Formula  Symmetry  Method  Result
Sc5Pt4Ge6  Immm  r2SCAN meta-GGA  unscreened plasma energy of free electrons 2.23 eV; least unscreened plasma energy over polarisations 1.59 eV; lowest plasmon 17.17 eV; sunlight absorbed by an opaque piece 51 %; daylight through a 10 nm film 22 %; width of hyperbolic range 0.00 eV
VTe₅  Cmcm  r2SCAN+rVV10  density 6.03 g/cm³
half-Heusler PtLuSb  -  r2SCAN meta-GGA  mean electron mass 0.04 electron masses
Au₄MgY₃  R3̄m  r2SCAN meta-GGA  states at Fermi level with spin-orbit coupling 0.48 per eV per atom